Ge5 Sn3 (Pmm2) / LDA (remark: doubtful) / density of states within about 0.2 eV of the Fermi level 0.029 states/eV per atom
AuCu3-type YIn3 / GGA-PBEsol (remark: doubtful) / density of states within about 0.2 eV of the Fermi level 0.470 states/eV per atom / mean Fermi velocity 6.399 10⁵ m/s
MnFeAuAl intermetallic (F-43m) / SCAN (remark: doubtful) / density of states within about 0.2 eV of the Fermi level 0.350 states/eV per atom / spin polarisation near the Fermi level 80.03 %
Cr3PtN (chromium platinum nitride) (Pm-3m), +3.6% biaxial strain in the (111) plane, other dimensions held / GGA-PBEsol / density of states within about 0.2 eV of the Fermi level 1.313 states/eV per atom / spin polarisation near the Fermi level 4.14 % / largest spin moment on one atom 0.603 μB
NiCu intermetallic (Pm-3m) / GGA-PBE (remark: doubtful) / density of states within about 0.2 eV of the Fermi level 1.214 states/eV per atom / spin polarisation near the Fermi level -44.52 %
As1 Cu1 F3 Li4 (P6/mmm), +2.25% uniaxial strain along [0001] / LDA / density of states within about 0.2 eV of the Fermi level 0.454 states/eV per atom
HfZr4N5 (I4/m) / r²SCAN / density of states within about 0.2 eV of the Fermi level 0.336 states/eV per atom
Hg5Sn (R32), +3% uniaxial strain along [0001], other dimensions held / GGA-PBE / density of states within about 0.2 eV of the Fermi level 0.357 states/eV per atom
Ti2PN (P4/mmm) / SCAN / density of states within about 0.2 eV of the Fermi level 0.559 states/eV per atom / mean Fermi velocity 5.430 10⁵ m/s
C1 Ge3 (C2/m), -1% biaxial strain in the (010) plane / r²SCAN / density of states within about 0.2 eV of the Fermi level 0.046 states/eV per atom / energy relative to the unstrained cell 2.619 meV/atom / mean in-plane stress, positive in tension -2.539 GPa
fcc calcium metal, -2% uniaxial strain along [001] / RPBE / density of states within about 0.2 eV of the Fermi level 1.315 states/eV per atom / energy relative to the unstrained cell 0.402 meV/atom / uniaxial stress, positive in tension -0.145 GPa
TaVN2 (tantalum vanadium nitride) (Imm2), on the lattice of TaNbN2 / r²SCAN / density of states within about 0.2 eV of the Fermi level 0.072 states/eV per atom
Ru2Ni2Cu (C2/m), -2.4% biaxial strain in the (100) plane / GGA-PBEsol / density of states within about 0.2 eV of the Fermi level 1.116 states/eV per atom / energy relative to the unstrained cell 18.77 meV/atom / mean in-plane stress, positive in tension -10.80 GPa
TiNbSi2 (titanium niobium silicide) (Pmmm), -3% uniaxial strain along [010] / LDA / density of states within about 0.2 eV of the Fermi level 0.589 states/eV per atom / mean Fermi velocity 4.576 10⁵ m/s / energy relative to the unstrained cell 6.891 meV/atom / uniaxial stress, positive in tension -5.081 GPa
Bi2RuFeO6 (bismuth ruthenium iron oxide) (C2/m) / r²SCAN / density of states within about 0.2 eV of the Fermi level 0.363 states/eV per atom / spin polarisation near the Fermi level -84.38 % / largest spin moment on one atom 3.943 μB
MoHfP2 (P-3m1) / LDA / density of states within about 0.2 eV of the Fermi level 0.386 states/eV per atom
Ta2Te (tantalum telluride) (P4/nmm) / LDA / density of states within about 0.2 eV of the Fermi level 0.727 states/eV per atom
LaPtBi (lanthanum platinum bismuthide) (P-6m2), at 2 GPa / GGA-PBEsol / density of states within about 0.2 eV of the Fermi level 0.542 states/eV per atom / mean Fermi velocity 4.003 10⁵ m/s
TiAl (titanium monoaluminide) (P-6m2), +3% biaxial strain in the (0001) plane / GGA-PBE / density of states within about 0.2 eV of the Fermi level 1.390 states/eV per atom / mean Fermi velocity 2.784 10⁵ m/s / energy relative to the unstrained cell 15.59 meV/atom / mean in-plane stress, positive in tension 4.874 GPa
CoNi2 (P-3m1) / r2SCAN+rVV10 / density of states within about 0.2 eV of the Fermi level 1.010 states/eV per atom / mean Fermi velocity 3.583 10⁵ m/s / spin polarisation near the Fermi level -72.81 % / largest spin moment on one atom 1.916 μB
LaIrGe3 (I4mm) / GGA-PBE / density of states within about 0.2 eV of the Fermi level 0.301 states/eV per atom / Drude plasma energy (mean over directions) 3.602 eV / Drude plasma energy (in the basal plane) 3.435 eV / Drude plasma energy (along c) 3.913 eV / resistivity times mean free path, ρλ (mean over directions) 22.30 10⁻¹⁶ Ω m² / resistivity times mean free path, ρλ (in the basal plane) 25.10 10⁻¹⁶ Ω m²
TiNi2Au (Fm-3m) / GGA-PBEsol / density of states within about 0.2 eV of the Fermi level 1.022 states/eV per atom / mean Fermi velocity 3.097 10⁵ m/s
1T-titanium(IV) selenide (P-3m1), +1.5% biaxial strain in the (0001) plane / PBE+D3(BJ) / density of states within about 0.2 eV of the Fermi level 0.304 states/eV per atom / mean Fermi velocity 3.849 10⁵ m/s / energy relative to the unstrained cell 3.356 meV/atom / mean in-plane stress, positive in tension 1.943 GPa
Al (aluminium) / LDA / density of states within about 0.2 eV of the Fermi level 0.387 states/eV per atom / mean Fermi velocity 15.03 10⁵ m/s